Computed values

Within PBEsol, BaCaMn₄As₄ (Pm) is found to have a shortest Ca nearest-neighbour distance of 3.016 angstrom and a d_max from Ca to its first coordination shell of 3.218 angstrom.
Within r2SCAN, BaCaSr₂Zn₂Bi₄ (Cm) is found to have a shortest Ca nearest-neighbour distance of 3.155 angstrom and a d_max from Ca to its first coordination shell of 3.370 angstrom.
Ca₅Pt₄ (C2/m) was studied in r2SCAN, where its shortest Ca nearest-neighbour distance equals 2.839 angstrom and its d_max from Ca to its first coordination shell equals 3.265 angstrom.
Sr₂CaBr₆ (C2/m) was studied in HSE06+D3, where its shortest Ca nearest-neighbour distance equals 2.920 angstrom and its d_max from Ca to its first coordination shell equals 2.942 angstrom.